Compound	Space group	System	Method	Remark	Result
Bi2Cd2NaK	P-3m1, No. 164	-	HSE06	-	density of states within about 0.4 eV of the Fermi level 0.076 states/eV per atom
Zr2Hf2CN2	P2, No. 3	(2+2) SL	r2SCAN	-	density of states within about 0.4 eV of the Fermi level 0.475 states/eV per atom
TaNbCo6	P4/mmm	1 + 1 superlattice	LDA	-	density of states within about 0.4 eV of the Fermi level 1.150 states/eV per atom
ordered ScTe0.5Se0.5	R3m, No. 160	-	r2SCAN	-	density of states within about 0.4 eV of the Fermi level 0.451 states/eV per atom
Ni3CoFe	R3m, No. 160	-	PBEsol	-	density of states within about 0.4 eV of the Fermi level 1.164 states/eV per atom; spin polarisation near the Fermi level -53.22 %; largest spin moment on one atom 2.415 μB
Cu2PbO3	Pmmn, No. 59	-	HSE06	doubtful: it relaxed to a cell whose proportions differ from the given one's by over 8%	density of states within about 0.4 eV of the Fermi level 0.250 states/eV per atom
BiNiRhSrSb	P4/nmm, No. 129	(1+1) SL	mBEEF	-	density of states within about 0.4 eV of the Fermi level 0.620 states/eV per atom
YLaN2	P4/nmm, No. 129	(4+4) SL	PBEsol	-	density of states within about 0.4 eV of the Fermi level 0.106 states/eV per atom
Rh3PuB2	P6/mmm, No. 191	-	PBEsol	-	density of states within about 0.4 eV of the Fermi level 1.129 states/eV per atom; spin polarisation near the Fermi level 70.15 %; largest spin moment on one atom 4.830 μB
Pt2NbTaSe6Te2	P3m1, No. 156	(2+2) SL	rVV10	-	density of states within about 0.4 eV of the Fermi level 0.402 states/eV per atom
GaZnLiRh	Pm, No. 6	(1+1) SL	PBEsol	-	density of states within about 0.4 eV of the Fermi level 0.299 states/eV per atom
PbSnW6	Pm-3, No. 200	(1+1) SL	r2SCAN	-	density of states within about 0.4 eV of the Fermi level 0.527 states/eV per atom
Pd4YCaSi2P2	Pmn21, No. 31	(2+2) SL	PBEsol	-	density of states within about 0.4 eV of the Fermi level 0.411 states/eV per atom
InTlHf2Sc4	P4/mmm, No. 123	(2+2) SL	PBEsol	-	density of states within about 0.4 eV of the Fermi level 0.998 states/eV per atom
Ni2Co2ZrMg	Imm2, No. 44	(1+1) SL	r2SCAN	-	density of states within about 0.4 eV of the Fermi level 0.827 states/eV per atom; spin polarisation near the Fermi level -39.53 %; largest spin moment on one atom 1.449 μB
Ta4V2FeRu	P4/mmm	2 + 2 superlattice	PBEsol	-	density of states within about 0.4 eV of the Fermi level 0.714 states/eV per atom; spin polarisation near the Fermi level 5.11 %; largest spin moment on one atom 0.573 μB; magnetocrystalline anisotropy per volume (positive for an easy axis) -0.442 MJ/m³; orbital moment of the most magnetic element 0.024 μB